{"formula": "GaIrSe3", "sg": "#164", "xc": "Boltzmann equation in r2SCAN+rVV10", "remark": "without scattering by electrons", "κL,max/κL,min at 300 K (r2SCAN, BTE)": 25.66, "smallest eigenvalue of the κL tensor at 300 K (r2SCAN-BTE) [W m⁻¹ K⁻¹]": 1.05, "average κ_lat (r2SCAN+vdW, 300 K) [W m⁻¹ K⁻¹]": 18.3}
{"formula": "Ta3Re", "sg": "#71", "case": "spin-orbit: if heavy", "xc": "the bands' velocities (r2SCAN, with PBEsol's spin-orbit correction)", "Drude plasma frequency from r2SCAN, SOC-corrected where applicable [eV]": 5.92}
{"formula": "WMn3B4", "sg": "#36", "xc": "r2SCAN", "magnetic moment per atom [μ_B/atom]": 0.90}
{"formula": "CsHgScSe3", "sg": "#63", "case": "gap: HSE06, wavelength: 589, thickness: 500", "xc": "an independent-particle absorption spectrum (r2SCAN, shifted to HSE06's gap)", "calculated optical absorption edge minus bandgap [eV]": 0.10, "RI at 589 nm": 2.83, "refractive-index anisotropy at 589 nm": 0.501}
{"formula": "TlFeOF2", "sg": "#123", "case": "(3 1 0) surface", "xc": "r2SCAN+U", "surface formation energy [J/m2]": 0.36}
{"formula": "Sn2GeAs2", "sg": "R-3m", "xc": "vdW-DF3-opt2", "mass per unit volume [g/cm3]": 6.37, "energy relative to competing phases [meV/atom]": 70, "density of states at the Fermi energy [per eV per atom]": 0.31}
{"formula": "AgPb3", "sg": "#123", "xc": "r2SCAN+rVV10", "magnetic moment per atom [μ_B/atom]": 0.00}
{"formula": "LaPdAs", "sg": "#194", "case": "(10-12) surface", "xc": "r2SCAN", "work function [eV]": 3.31}
{"formula": "copper gallium sulfide (CuGaS2)", "sg": "#29", "xc": "r2SCAN", "magnetic moment per atom [μ_B/atom]": 0.00}
{"formula": "Na2Sb5O12", "sg": "#146", "xc": "r2SCAN", "formation energy per atom [eV per atom]": -1.54}
{"formula": "HgAsO3", "sg": "P-31m", "xc": "r2SCAN+rVV10", "calculated band gap [eV]": 1.88}
{"formula": "ordered OsTe0.75Se1.25", "sg": "#146", "xc": "r2SCAN+rVV10", "formation energy per atom [eV per atom]": -0.20}
{"formula": "Ta3SbS6", "sg": "#182", "xc": "r2SCAN", "mass per unit volume [g/cm3]": 7.03, "energy relative to competing phases [meV/atom]": 45, "crystal binding energy relative to isolated atoms [eV per atom]": 5.41, "density of states at the Fermi energy [per eV per atom]": 0.04}
{"formula": "Li2SiAs2", "sg": "#43", "case": "(1 2 1) surface", "xc": "r2SCAN", "surface formation energy [J/m2]": 0.69}
{"formula": "PtTi3O8", "sg": "#113", "xc": "r2SCAN+U", "average volume per atom [Å³/atom]": 11.6}
{"formula": "Tl4BaSe7", "sg": "#127", "xc": "an independent-particle absorption spectrum (r2SCAN+rVV10, shifted to HSE06's gap)", "static birefringence Δn (IPA)": 0.483, "variation of the optical absorption onset with polarisation [eV]": 0.26, "long-wavelength refractive index (IPA)": 3.42, "ε∞ (IPA)": 11.70, "maximum theoretical power conversion efficiency (PCE) of a solar absorber layer 50 nm thick [%]": 13.7, "calculated optical absorption edge minus bandgap [eV]": 0.37}
{"formula": "ordered Ga0.5Al0.5N", "sg": "#156", "xc": "r2SCAN", "mass per unit volume [g/cm3]": 4.75, "energy relative to competing phases [meV/atom]": 9, "crystal binding energy relative to isolated atoms [eV per atom]": 5.13}
{"formula": "NaLaSn3Te5", "sg": "#160", "case": "temperature: 600, bands: hse06, carriers: electrons, doping: 19", "xc": "strained cells' levels (r2SCAN, without spin-orbit coupling)", "deformation potential constant E1 for electrons [eV]": 2.9}
{"formula": "SrHfSnS4", "sg": "Pnma", "case": "carriers: electrons", "xc": "HSE06", "me* (HSE06, lightest direction) [m0]": 0.24, "me* (HSE06, heaviest direction) [m0]": 3.61, "assured electron density-of-states effective mass (HSE06) [m0]": 1.24, "HSE06 conduction-band complexity factor": 2.9, "assured electron complexity factor (HSE06)": 2.9, "minimum same-k energy spacing from the lowest conduction band to the next near the conduction band minimum in HSE06 [eV]": 0.00}
{"formula": "K3Lu(AsO4)2", "sg": "#164", "xc": "the Bethe-Salpeter equation (on r2SCAN's bands)", "S1 exciton binding energy (BSE) [eV]": 1.294, "E(S1) − E(T1) [meV]": 450.0, "f_osc (first bright exciton, optimal polarization) [per nm³]": 1.1, "total oscillator strength of the first bright excitonic transition [per nm³]": 0.71, "splitting between the lowest singlet and the first non-dark singlet [meV]": 0.000, "energy of the first bright exciton relative to the lowest singlet exciton [meV]": 0.000}
{"formula": "BiRh3S6", "sg": "#163", "case": "temperature: 300", "xc": "r2SCAN+rVV10", "phonon thermal conductivity along the c axis at 300 K from r2SCAN Boltzmann transport calculations [W m⁻¹ K⁻¹]": 2.75}
{"formula": "AuGe", "sg": "Cmcm", "xc": "r2SCAN", "magnetic moment per atom [μ_B/atom]": 0.00}
{"formula": "Zn4H2SCl4", "sg": "#36", "xc": "HSE06", "calculated Eg (direct) [eV]": 5.29, "mass per unit volume [g/cm3]": 2.71}
{"formula": "PaN", "sg": "Fm-3m", "xc": "r2SCAN", "formation energy per atom [eV per atom]": -1.79}